When C15 NbCr2 (at a pressure of 4.5 GPa) is calculated with r²SCAN, the calculated VBM–CBM gap is 0.00 eV.